Simulation summary

Crystal & Case & Functional & Remark & Hirshfeld (stockholder) charge of molybdenum in the product [e] \\
\hline
the gas-phase addition MoO2Cl2 + NH3 → MoO(NH2)(OH)Cl2 & - & ωB97X-D3(BJ) & - & 0.89 \\
gas-phase reaction Mo(cyclo[CH2CHCHCHCHCHCH])(CO)2 + C6H5OH → MoH(cyclo[CH2CHCHCHCHCHCH])(OC6H5)(CO)2 & second reactant: a molecular model of a phenolic hydroxyl; surface modeled: an oxidised carbon mask, or a resist & ωB97X-D3(BJ) & a species has a lower, rearranged form & 0.42 \\